Calculated properties

IrLaCa2Sr (P4/mmm) by HSE06 hybrid DFT -> electronic density of states near the Fermi level (within about 0.4 eV) 0.594 states/eV per atom, GH 19.10 GPa, aggregate Young's modulus Y (VRH) 48.36 GPa, stiffness matrix element C11 57.19 GPa, stiffness matrix element C12 14.22 GPa, stiffness matrix element C13 19.93 GPa